Computed values

defect chalcopyrite zinc gallium sulfide in I4̄
functional: r2SCAN meta-GGA
calculated density: 3.77 g/cm^3
E_hull (compound itself excluded from the hull): -30 meV atom⁻¹
cohesive energy: 3.58 eV per atom
lab value: density 3.8 g/cm³ (defect chalcopyrite, structure uncertain)

Zr₂ScSb(100) surface in P4₂/mmc
functional: DFT (PBEsol)
specific surface energy: 1.5 J/m²

Ba8Sr23VO32 in P4/mmm
functional: r2SCAN meta-GGA
shear elastic modulus: 51 GPa
elastic modulus: 128 GPa

CuNi₆Cr in P4/mmm
functional: r2SCAN meta-GGA
theoretical bandgap energy: 0.0 eV